MgLaNi2Ga2 (P-3m1), neutral Ga vacancy, 24-atom cell by HSE06 → near-Fermi-level density of states (DOS, window half-width ≈ 0.4 eV) 0.499 states/eV per atom
Pt3Ag5 (R-3m), neutral H interstitial, 32-atom cell by GGA-PBEsol → near-Fermi-level density of states (DOS, window half-width ≈ 0.4 eV) 0.396 states/eV per atom
SrHf3N4 (strontium hafnium nitride) (#194), P_N defect (6-fold site), 1 in 24 by GGA-PBEsol → near-Fermi-level density of states (DOS, window half-width ≈ 0.4 eV) 0.238 states/eV per atom
TiNi2ZnAl4 (I4/mmm) by vdW-DF3-opt1 → near-Fermi-level density of states (DOS, window half-width ≈ 0.4 eV) 0.427 states/eV per atom